First-principles data

Q: What does r²SCAN give for barium yttrium manganese oxide (Ba₂YMn₃O₇) (space group Pmmm) (remark: the magnetic order is undecided)?
A: The total magnetic moment per atom is 0.3 μB per atom.

Q: What does r²SCAN give for potassium barium orthophosphate (space group Pnma)?
A: The total magnetic moment per atom is 0.0 μB per atom.

Task: estimate the r²SCAN result for calcium dioxide (space group I4/mmm).
Answer: total magnetic moment per atom 0.0 μB per atom

Task: estimate the r²SCAN result for palladium chromium oxide (PdCrO₂) (space group R-3m).
Answer: total magnetic moment per atom 0.0 μB per atom

Q: What does HSE06 give for Sc2SnTe4 (space group C2/m)?
A: The total magnetic moment per atom is 0.0 μB per atom.

Task: estimate the r²SCAN result for ordered Hg₀.₂₅Zn₀.₇₅Te (space group Pmn2₁).
Answer: total magnetic moment per atom 0.0 μB per atom

Q: What does r²SCAN give for Sc₂MgIr₃ intermetallic (space group Cmmm)?
A: The total magnetic moment per atom is 0.0 μB per atom.

Task: estimate the HSEsol result for Al₅As₃S₃ (space group Cm).
Answer: total magnetic moment per atom 0.0 μB per atom

Task: estimate the PBEsol result for Ir2Si (space group Pnma).
Answer: total magnetic moment per atom 0.0 μB per atom

Task: estimate the r²SCAN result for Sr2Rh12Bi7 (space group P-6).
Answer: total magnetic moment per atom 0.0 μB per atom

Q: What does r²SCAN give for LuNiAl2 (space group Cmcm)?
A: The total magnetic moment per atom is 0.0 μB per atom.

Q: What does r²SCAN give for LiY₄Ni₃ intermetallic (space group I4/mmm)?
A: The total magnetic moment per atom is 0.0 μB per atom.

Q: What does HSE06+D3 give for cadmium(II) selenide (space group P3₂21)?
A: The total magnetic moment per atom is 0.0 μB per atom.

Q: What does HSE06 give for gallium aluminum nitride (GaAl₂N₃) (space group Cm)?
A: The total magnetic moment per atom is 0.0 μB per atom.

Task: estimate the r²SCAN result for Ba3MgO (space group Pm-3m).
Answer: total magnetic moment per atom 0.0 μB per atom

Q: What does r2SCAN+rVV10 give for chalcopyrite lithium selenoindate (space group I-42d)?
A: The total magnetic moment per atom is 0.0 μB per atom.

Q: What does r²SCAN give for scandium hafnium nitride (ScHf₃N) (space group Pmn2₁)?
A: The total magnetic moment per atom is 0.0 μB per atom.

Q: What does PBE0 give for potassium zirconium fluoride (KZrF₅) (space group P2₁/c)?
A: The total magnetic moment per atom is 0.0 μB per atom.

Q: What does r2SCAN+rVV10 give for Rb2HgSnS4 (space group C2)?
A: The total magnetic moment per atom is 0.0 μB per atom.

Q: What does vdW-DF-cx give for orthorhombic germanium(II) selenide?
A: The total magnetic moment per atom is 0.0 μB per atom.

Task: estimate the r2SCAN+rVV10 result for Cd₃Te₂Se (space group Imm2).
Answer: total magnetic moment per atom 0.0 μB per atom

Q: What does r²SCAN give for ThCu₂Sn₂ intermetallic (space group P4/nmm)?
A: The total magnetic moment per atom is 0.0 μB per atom.

Task: estimate the r2SCAN+rVV10 result for lithium selenate (space group P2₁/c).
Answer: total magnetic moment per atom 0.0 μB per atom

Q: What does HSE06+D3 give for silver indium gallium selenide (Ag₂InGaSe₄) (space group I-4)?
A: The total magnetic moment per atom is 0.0 μB per atom.

Q: What does r2SCAN+D4 give for Sb4TeS2 (space group R-3m)?
A: The total magnetic moment per atom is 0.0 μB per atom.

Task: estimate the r2SCAN+U+rVV10 result for copper manganese bromide (CuMn₃Br₈) (space group C2/m) (remark: the magnetic order is undecided).
Answer: total magnetic moment per atom 0.3 μB per atom

Q: What does r2SCAN+U give for Sr2FeUO6 (space group P21/c)?
A: The total magnetic moment per atom is 0.0 μB per atom.

Q: What does r2SCAN+rVV10 give for ordered RuSe₀.₅S₁.₅ (space group P2₁)?
A: The total magnetic moment per atom is 0.0 μB per atom.

Q: What does r²SCAN give for SnCdAsP (space group I2₁2₁2₁)?
A: The total magnetic moment per atom is 0.0 μB per atom.

Q: What does r²SCAN give for LiErO2 (space group P21/c) (remark: 4f moments left out)?
A: The total magnetic moment per atom is 0.0 μB per atom.

Q: What does r²SCAN give for Ta₄Al₅ intermetallic (space group I4/mmm)?
A: The total magnetic moment per atom is 0.0 μB per atom.

Q: What does vdW-DF-cx give for Ga2TeS (space group P3m1)?
A: The total magnetic moment per atom is 0.0 μB per atom.